Computed values

When substitutional nitrogen on the oxygen site next to substitutional fluorine on the oxygen site in theta-Al2O3 (charge +1, spin 1/2, on the O site with 3 Al at a mean 1.83 Å and the O site with 3 Al at a mean 1.79 Å, about C1 symmetry, nucleus: O with 3 Al at 1.76 to 1.90 Å, 2.62 Å from the atom with the most spin) is calculated with HSE06, the a_iso(¹⁷O) is -22.0 MHz, the A_dip(¹⁷O) (A∥ = A_iso + 2A_dip) is -9.79 MHz, the e²qQ/h for ¹⁷O is 2.99 MHz, the electric field gradient asymmetry parameter is 0.37, the ∫(ρ↑ − ρ↓) dV over the atom's Voronoi cell is 0.056 electrons and the Ns↑ − Ns↓ in the atom's PAW sphere is 0.003 electrons.

We ran r2SCAN on HSE06 geometries on substitutional titanium on the hafnium site next to substitutional nitrogen on the oxygen site in monoclinic HfO2 [P21/c, #14] (charge 0, spin 1/2, on the O site with 3 Hf at a mean 2.08 Å, about C1 symmetry, nucleus: O with 3 Hf at 2.02 to 2.16 Å, 2.81 Å from the atom with the most spin) (remark: this charge is never the stable one; in a test radical the isotropic part was over 25% off the all-electron value) and found that its a_iso(¹⁷O) is -11.0 MHz and its A_dip(¹⁷O) (A∥ = A_iso + 2A_dip) is -5.37 MHz.

We ran DD-PBE0 on HSE06 geometries on La on Zr's site next to N on O's site in monoclinic ZrO2 [P21/c] (charge +3, spin 1/2, on the O site with 3 Zr at a mean 2.09 Å, about C1 symmetry, nucleus: O with 1 N at 1.36 Å and 3 Zr at 2.30 to 2.36 Å, 1.36 Å from the atom with the most spin) and found that its a_iso(¹⁷O) is -13.4 MHz, its A_dip(¹⁷O) (A∥ = A_iso + 2A_dip) is -23.8 MHz, its e²qQ/h for ¹⁷O is -12.1 MHz and its ∫(ρ↑ − ρ↓) dV over the atom's Voronoi cell is 0.125 electrons.